Simulation summary

| compound | system | method | remark | core-level Zr 3d5/2 binding energy (from the vacuum level, calibrated to one measured line) [eV] |
|---|---|---|---|---|
| clean monoclinic ZrO2(-111) slab | surface Zr atom (bonded to 7 O; 1.4 Å below the surface's top heavy atom; one of 3 alike) | HSE06 ΔSCF on r2SCAN+rVV10 geometries | its lab check passed, but had no case like this; its calibration, in a metal, may not carry over; less sure for a transition metal in a compound | 186.52 |